At the rev-vdW-DF2//r²SCAN+rVV10 level, the reaction O-Mg(C5H5)* + H2O + H2O → O-Mg(OH)* + CpH + H2O (co-reactant's ligand exchange; following O-H* + MgCp2 → O-Mg(C5H5)* + CpH; the grafted Mg is bonded to one O and one OH of the surface) on alpha-cristobalite SiO2 (101) surface, single silanol coverage 4.9 /nm² (1.63 nm² surface cell) (remark: not checked against measurements) shows an energy of co-adsorbing both molecules ahead of reaction (negative when bound) of -1.85 eV, an energy of the separated products relative to the separated reactants of -0.21 eV, an energy of the adsorbed products relative to the separated reactants, before desorption of -1.65 eV and a total E_des of the two product gases of 1.45 eV.
According to r²SCAN-D4//ωB97X-D3(BJ), the electron-induced heterolysis V(SH)2 → V(SH)⁺ + SH⁻ in the gas phase (remark: not checked against measurements) has a thermodynamic threshold energy at 0 K of 8.24 eV.
According to r2SCAN, an O atom (bonded to 3 In and 1 Zn; 2.18 Å from the defect) at interstitial H (charge +1; as a hydroxyl; nearest metals Zn at 2.2 Å, Zn at 2.5 Å, In at 2.6 Å, In at 2.7 Å and Ga at 2.9 Å) in amorphous In-Ga-Zn oxide (In:Ga:Zn = 5:1:6) (remark: such values missed their lab check; a learned potential made the glass) has a ¹⁷O quadrupole coupling C_Q (eQV_zz/h) of 3.84 MHz and a η (EFG) of 0.56.
At the r²SCAN molecular dynamics level, a knocked-on silicon atom in silicon carbide (SiC) (P63mc, no. 186) (4H polytype, PKA on one of the inequivalent sites with 4 C nearest neighbors, 192-atom supercell at 0 K, recoil along [0 1 -1 0.21], 68° from the direction to a bonded neighbor, impact parameter 1.7 Å with the Si atom 2.6 Å ahead, single trajectory at a PKA energy of 24.8 eV) shows a number of carbon vacancies remaining of 0.00, a number of silicon vacancies remaining of 1, a residual misplaced atom count (interstitial, shifted or anti-site) of 1, a like-atom replacement count of 0.00 and a final displacement of the primary knock-on atom of 3.7 angstrom.
According to transition-state theory on r²SCAN+rVV10, the reaction [C2H3O2]* + TiCl4 → Cl* + [C2H3O2]TiCl3* at a full inhibitor layer of acetic acid (bound by AcOH → C2H3O2* + ½ H2; 7.6 per nm²) on clean ruthenium (0001) surface (1.57 nm² slab cell, gas phase at 10 Pa) (remark: not checked against measurements; the adsorbed precursor is ionized, so this holds only at about one per cell; with estimated vibrations) has an Arrhenius E_a of the reaction from the adsorbed state at 250 °C of 1.85 eV, a log10 A (s⁻¹), reaction from the adsorbed state, 250 °C of 11.7 and a log10(k/s⁻¹) from the adsorbed state at 250 °C of -6.1.
According to HSE06-D3(BJ)//r²SCAN+rVV10, the reaction CH3* → CH3(g) (desorption of a radical) at a surface Ga atom on otherwise adsorbate-free GaP(001) in the 2×4 mixed-dimer structure (with a bare neighbouring P atom, 2.36 nm² surface cell) (remark: not checked against measurements) has a desorption reaction energy of 1.39 eV.
At the r²SCAN+rVV10 level, MoOCl4 adsorbed on a full inhibitor layer of butylphosphonic acid (bound by BuPO3H2 → PC4H10O3* + ½ H2; 5.6 per nm²), less one molecule per cell, on TiN(100) (clean surface) (1.78 nm² supercell) (remark: the adsorbed precursor is ionized, so this holds only at about one per cell) shows a shortest Mo–H distance between the molecule and an inhibitor (Mo in the molecule, H in the inhibitor) of 2.92 angstrom, a Mo height of the precursor above the pristine layer's top heavy atom of 0.1 angstrom and a net Bader charge on the adsorbed molecule of -0.87 e.
According to r²SCAN+rVV10, an unsupported (-101) nanosheet comprising 8 cationic layers of m-Hf0.5Zr0.5O2 (P21/c) (alternating Hf/Zr layers, 3 substitution(s) of 2 F for one O per 35 Å² cell on each side) (remark: the same calculation in HSE06 missed its lab check; the k-mesh can miss a band edge) has an ionization energy (IE) from the bulk VBM to the mean vacuum level of the two faces of 8.43 eV.
According to r²SCAN+rVV10//rev-vdW-DF2, an adsorption layer of NH2 on the (210) facet of HfSi (silicon termination, cell edges b < c < a) (surface cell area 1.07 nm²) (remark: not checked against measurements; lies above a mixture of thinner and denser layers in rev-vdW-DF2) has a mean formation energy per adsorbate at 14.0 per nm², against NH3(g) and H2(g) of -0.18 eV.
According to ωB97M-V//ωB97X-D3(BJ), the gas-phase dissociation TaO(OH)3⁻ → TaO(OH)2 + OH⁻ (remark: not checked against measurements; the ion is at best metastable) has an energy of dissociation at 0 K of 3.55 eV.
At the binary-encounter-Bethe (BEB) theory on Hartree-Fock orbitals with an ωB97M-V threshold level, gaseous ZrF4 (name: zirconium tetrafluoride) (remark: not checked against measurements; Hartree-Fock's electronic state may differ from DFT's) shows a maximum total EI cross section of 7.57 Å² and a position of the maximum in the electron ionisation cross-section of 118 eV.
According to HSE06 on r²SCAN geometries, an O atom (bonded to 3 In and 1 Ga; 2.98 Å from the defect) at an O vacancy (charge 0; the missing O was bonded to 3 In; nearest metals In at 1.7 Å, In at 1.8 Å, In at 2.2 Å, In at 3.2 Å and Ga at 3.6 Å) in amorphous indium gallium zinc oxide with an atomic ratio of In:Ga:Zn = 3:1:1 (remark: such values missed their lab check; a learned potential made the glass) has a ¹⁷O quadrupole coupling C_Q (eQV_zz/h) of -2.68 MHz.
At the r2SCAN level, an O atom (bonded to 1 Ga and 3 Zn; 3.87 Å from the defect) at interstitial H (charge -1; as a hydroxyl; nearest metals Ga at 2.3 Å, Zn at 2.4 Å, Zn at 2.5 Å, Ga at 2.6 Å and In at 2.8 Å) in amorphous indium gallium zinc oxide with an atomic ratio of In:Ga:Zn = 1:1:2 (remark: not checked against measurements; a learned potential made the glass; metals trap two of the electrons, and in HSE06 such forms are almost never as stable as charge +1; includes a lasting rearrangement of the glass; without the cell's charged background, about 0.2 eV higher per unit of positive charge; with the core hole its sign may differ) shows an initial-state O 1s core-level shift (CLS) from the mean O binding energy in the defect-free film of 0.12 eV and an initial-state chemical shift of the O 1s XPS binding energy from the same atom's defect-free value of -0.34 eV.
At the PBEsol on HSE06 geometries level, substitutional Ge on the N site in w-aluminum nitride (charge 0, spin 1/2, about C1 symmetry, nucleus: Ge with 4 Al at 2.24 to 2.28 Å, part of the defect and with the most spin) (remark: the isotropic part lacks core polarization) shows an isotropic hyperfine coupling A_iso of the ⁷³Ge nucleus of 5.23 MHz and a ⁷³Ge dipolar hyperfine constant T (A∥ = a_iso + 2T) of -30.0 MHz.
According to transition-state theory on rev-vdW-DF2//r²SCAN+rVV10, the reaction O-H* + GaMe3 → O-GaMe2* + CH4 (first ligand exchange) on hydroxylated wurtzite ZnO(0001) (5.6 bridging OH nm⁻²) (1.08 nm² surface cell) (remark: r2SCAN+rVV10 missed its lab check on barriers; a more strongly bound state lies off this path; the polar slab has an unscreened field) has a log k (base 10, s⁻¹) referenced to the adsorbed state, T = 100 °C of 1.3, a log k (base 10, s⁻¹) referenced to the adsorbed state, T = 200 °C of 3.6, a log k (base 10, s⁻¹) referenced to the adsorbed state, T = 300 °C of 5.2 and a log k (base 10, s⁻¹) referenced to the adsorbed state, T = 400 °C of 6.3.
At the r²SCAN+rVV10//rev-vdW-DF2 level, CH3NH* → CH3N* + H* on Ni/Si-terminated NiSi(111) (remark: not checked against measurements) shows a ΔE_r (each adsorbed species calculated separately) of -0.36 eV.
At the optB88-vdW//r²SCAN+rVV10 level, the reaction F* + aniline → NHPh* + HF on amorphous Al2O3 bearing 7.2 fluorine atoms per square nanometer (1.11 nm² supercell) (remark: r2SCAN+rVV10 missed its lab check on barriers; includes a rearrangement of the surface; one patch of a glass that a learned potential made; the slab has a lower form) shows a reaction barrier from the adsorbed state of 2.29 eV.
At the RPBE on r²SCAN geometries level, the recoil ejection of Si(NH2) from the surface of Si(100)-(2×1), with one NH2 and one H on each dimer, and every NH2 on the same side of the row (kick along the outward normal to the group Si(NH2) as a whole, which has 3 Si-Si bonds to the surface and whose Si lies 2.25 Å below the highest atom, 1.18 nm² cell at 0 K) (remark: the same calculation in r2SCAN missed its lab check on differences between elements' cohesive energies) shows an unrelaxed binding energy of Si(NH2) (cost of removal as a neutral unit, all atoms fixed) of 5.42 eV.
According to r2SCAN, substitutional Ti on the Ga site in monoclinic gallia (Wyckoff letter i, multiplicity 4, bonded to 6 O, mean bond length 2.00 Å) has a Ti–O nearest-neighbour bond length for charge +1 of 1.89 angstrom and an off-center displacement of Ti (charge state +1) of 0.07 angstrom.
According to r2SCAN, Zr-doped polar orthorhombic HfO2 (Pca2₁) with Zr on 25% of cation sites (σ = 0, Hf24Zr8O64 SQS (one configuration), homogeneous P reversal through Pbcm, O anions traversing the metal planes) (remark: not checked against measurements) has a ferroelectric switching barrier of 171.7 meV per formula unit, an E_reversed − E_initial (dopants fixed in place) of 0.0 meV per formula unit and a P_s = ΔP/2 along the c axis of 68.9 μC cm⁻².
At the rev-vdW-DF2 on r²SCAN+rVV10 geometries level, lone gold atom on a free-standing one-layer 1T-HfS2 membrane with one missing S atom in the top face (remark: the same calculation in r2SCAN+rVV10 missed its lab check) shows a maximum binding energy over all sites, relative to the free atom (positive = bound) of 4.27 eV, a transition-state energy relative to the isolated atom, for passage through the sheet of -0.63 eV, a relative energy of the deepest site (zero: adatom on pristine sheet) of -3.08 eV and a transition-state energy for passing through the sheet, relative to an adatom on the pristine sheet of 0.55 eV.
At the ωB97M-V with measured sublimation enthalpies level, the reaction RhH(PF3)4(g) + 9/2 O3(g) → Rh(s) + 4 POF3(g) + 9/2 O2(g) + 1/2 H2O(g) (remark: this method missed its lab check) shows a 298 K reaction enthalpy of -19.83 eV.
At the r²SCAN ΔSCF on HSE06 geometries level, a Si atom (bonded to 3 O at 1.60 to 1.63 Å and 1 Se at 2.22 Å; bonded to the added Se; 2.2 Å into the amorphous SiO2 from the interface) at an N dangling bond (backed by two Si) with Se in place of the N (charge 0; 2.1 Å into the amorphous SiO2 from the interface) in a stack of crystalline Si(001) with a nitrided SiO2 overlayer (remark: atoms' shifts narrowly missed their lab check; one small model of the interface; the frozen core made Si's shifts 12% too large in test molecules; includes this model's interface dipole) shows a Si 2p BE shift (zero at the mean line inside defect-free Si) of 3.47 eV.
At the r²SCAN + Boltzmann transport with a constant mean free path level, L12 Mg3In (Pm-3m) (r2SCAN structure) (remark: not checked against measurements) shows a transverse orbital magnetoresistance Δρ/ρ at Bλ = 100 T nm (averaged over three axes) of 2.4 %, a transverse orbital magnetoresistance Δρ/ρ at Bλ = 1000 T nm (averaged over three axes) of 48 %, an orbital Δρ/ρ (B ∥ I, three-axis average, Bℓ = 100 T nm) of 1.7 % and an orbital Δρ/ρ (B ∥ I, three-axis average, Bℓ = 1000 T nm) of 29 %.
According to B3LYP-D4/C-PCM with no outer waters, aqueous-phase [Cu(H2PO4)(H2O)5]+ (octahedral, doublet, ligand bound by 1 phosphoryl O, protonated at phosphoryl O ×2; ligand, in any protonation state: phosphate) has a highest normal-mode frequency (harmonic) of 3842 cm⁻¹.
According to HSE06 on r²SCAN+rVV10 geometries, a vacancy of Pb paired with a vacancy of O at the head-to-tail 90° domain wall on (101) in tetragonal PbTiO3 (charge 0, defect at (0, 0, 0) and (-0.5, 0, -0.5) of the non-polar parent's cell, one defect per 89 Å² of wall) (remark: not checked against measurements) has an E_bind (defect–wall, positive when attractive) of 0.295 eV and a magnitude of ΔE between the domains on either side of the wall of 0.012 eV.
At the r2SCAN level, atomically smooth, adsorbate-free RhAl(110) with the CsCl structure (primitive surface unit cell) shows a top-layer relaxation (negative inward) of -0.1 %.
At the r²SCAN with spin–orbit coupling + Boltzmann transport with a constant mean free path level, ZrTi2H4 (Fd-3m, no. 227) (at the r2SCAN equilibrium geometry) (remark: not checked against measurements; its Fermi surface is small, so slight doping could change this greatly) shows a transverse orbital magnetoresistance Δρ/ρ at Bλ = 100 T nm (averaged over three axes) of 15 %, a transverse orbital magnetoresistance Δρ/ρ at Bλ = 1000 T nm (averaged over three axes) of 380 %, an orbital Δρ/ρ (B ∥ I, three-axis average, Bℓ = 100 T nm) of 6.0 % and an orbital Δρ/ρ (B ∥ I, three-axis average, Bℓ = 1000 T nm) of 55 %.
According to LDA, Pca2₁ Hf0.5Zr0.5O2 with 3.12% Mg on cation sites, compensated by vacancies on 1.56% of O sites ((001) epitaxial film, biaxial strain of -1%, alloy modelled by one Zr16Hf15MgO63 SQS, spatially uniform switching via a tetragonal structure) (remark: not checked against measurements) has a ferroelectric switching barrier of 43.4 meV per formula unit, an E_reversed − E_initial (dopants fixed in place) of 10.7 meV per formula unit and a P_s = ΔP/2 along the c axis of 54.6 μC cm⁻².
According to HSE06, substitutional Sn on the Ga site in zinc-blende gallium antimonide has a Sn–Sb nearest-neighbour bond length for charge +1 of 2.78 angstrom and an off-center displacement of Sn (charge state +1) of 0.04 angstrom.
According to harmonic transition-state theory on optB88-vdW//rev-vdW-DF2, the reaction Co(EtCp)2* → Co(EtCp)* + (EtCp)* on Al/Co-terminated CoAl(110) (remark: the same calculation in rev-vdW-DF2 missed its lab check on barriers; DFT didn't follow the whole path) has a log10(k_1/s⁻¹), forward step, T = 200 °C of 1.8, a log10(k_1/s⁻¹), forward step, T = 300 °C of 3.7, a log10(k_1/s⁻¹), forward step, T = 400 °C of 5.1, a log10 of the reverse rate coefficient in s⁻¹ per surface site at 300 °C, for unit coverages of the reacting species of -9.2 and a log10 of the reaction probability per gas-surface collision at 300 °C of -1.5.
At the TASK on r²SCAN+rVV10 geometries level, 2H-WSe2:P (P63/mmc, [P] = 5.0×10²⁰ cm⁻³, 1.56% of Se sites) (layered bulk, neutral dopants in a periodic supercell, undoped r2SCAN+rVV10 lattice parameters, without SOC) (remark: not checked against measurements) shows a number of free holes per dopant atom of 1.